With r2SCAN, we obtain for Cu11Ni4Co (R-3m) a volume of 11.1 Å³ per atom. Calculations on Ni5Sc3B2(201) surface (P4/mbm) with r2SCAN yield a surface energy of 1.86 J/m². With r2SCAN, against HSE06's band edges, we obtain for Be_B in SrB5C2N2H3 (Cm) a defect's donor level, below the conduction-band bottom of 1.93 eV, a defect's acceptor level, above the valence-band top of 1.15 eV and a defect's deepest level, from the nearer band edge of 1.15 eV. With r2SCAN+rVV10, we obtain for Mn2ZnCdTe4 (I-42m) a shear modulus of 15 GPa and a Young's modulus of 40 GPa. Calculations on YLuS3(121) surface (Pnma) with r2SCAN+rVV10 yield an ionization potential of 6.08 eV. Calculations on Li6O2Te (Pnma) with r2SCAN yield a net moment of 0.00 μB per atom. With r2SCAN, we obtain for SnNi3Sb (P-6m2) a volume of 15.3 Å³ per atom. With r2SCAN+rVV10, we obtain for NbTl3S4(010) surface (Pnma) an ionization potential of 5.62 eV. With r2SCAN, we obtain for PbO (lead(II) oxide) (Pnma) a net moment of 0.00 μB per atom. With r2SCAN, we obtain for TiSc14GdO24 (P1) an energy of formation of -3.79 eV per atom. Calculations on Mn5Ge4O18 (C2/m) with r2SCAN yield a volume of 11.8 Å³ per atom. With r2SCAN+rVV10, we obtain for Ga2BaTe4 (P422) a computed least direct gap of 0.80 eV.